Calculated properties

Crystal & Symmetry & Case & Method & Remark & Result \\
\hline
bismuth-IV & - & uniaxially strained by -3% along [010], zero transverse strain & PBEsol & - & average DOS within approximately ±0.2 eV of the Fermi level 0.554 states/eV per atom; tension-positive uniaxial stress -2.694 GPa \\
Hf5Au3 & #123 & - & PBEsol & - & average DOS within approximately ±0.2 eV of the Fermi level 0.719 states/eV per atom; Voigt–Reuss–Hill shear modulus 37.89 GPa; isotropic Young's modulus in the Voigt–Reuss–Hill (VRH) scheme 104.7 GPa; elastic modulus C11 197.3 GPa; elastic modulus C12 102.1 GPa; elastic modulus C13 142.9 GPa \\
Ti4TaAl5 & #123 & under biaxial strain of +1.6% in the (001) plane, other dimensions fixed & SCAN+rVV10 & - & average DOS within approximately ±0.2 eV of the Fermi level 0.724 states/eV per atom \\
Zr4Cr2IrRh & #123 & - & PBEsol+SOC & - & average DOS within approximately ±0.2 eV of the Fermi level 0.758 states/eV per atom; largest atomic spin magnetic moment 1.095 Bohr magnetons; maximum absolute local orbital moment 0.012 Bohr magnetons \\
Hf3Te2 & #139 & biaxially strained by +1.2% in the (001) plane & HSE06+D3(BJ) & - & average DOS within approximately ±0.2 eV of the Fermi level 0.326 states/eV per atom; ΔE vs. the undeformed cell 5.553 meV per atom; mean biaxial stress (tension positive) 3.095 GPa \\
CuIn5 & P4/mmm & -3% biaxial strain in the (100) plane & PBEsol & - & average DOS within approximately ±0.2 eV of the Fermi level 0.428 states/eV per atom; ΔE vs. the undeformed cell 7.784 meV per atom; mean biaxial stress (tension positive) -2.043 GPa \\
Ag2Ta2Se5S & Cm & -1% uniaxial strain along [010] & PBEsol & - & average DOS within approximately ±0.2 eV of the Fermi level 0.099 states/eV per atom; ΔE vs. the undeformed cell 0.776 meV per atom; tension-positive uniaxial stress -0.973 GPa \\
TiIrRhGa & #119 & - & PBEsol & - & average DOS within approximately ±0.2 eV of the Fermi level 0.267 states/eV per atom; ⟨vF⟩ 6.727 10⁵ m/s \\
Hf3Ni3Ge2Si & #189 & under biaxial strain of +3.6% in the (10-10) plane, other dimensions fixed & MS-B86bl & - & average DOS within approximately ±0.2 eV of the Fermi level 0.490 states/eV per atom \\
rock-salt yttrium arsenide & #225 & fixed NpAs cell & SCAN+rVV10 & - & average DOS within approximately ±0.2 eV of the Fermi level 0.086 states/eV per atom \\
DyPdCu3Au & #160 & - & PBEsol & doubtful & average DOS within approximately ±0.2 eV of the Fermi level 1.561 states/eV per atom \\
CoIrGeSi3 & #160 & - & PBEsol & - & average DOS within approximately ±0.2 eV of the Fermi level 0.349 states/eV per atom; Voigt–Reuss–Hill shear modulus 46.36 GPa; isotropic Young's modulus in the Voigt–Reuss–Hill (VRH) scheme 127.4 GPa; elastic modulus C11 223.7 GPa; elastic modulus C12 130.9 GPa; elastic modulus C13 152.4 GPa \\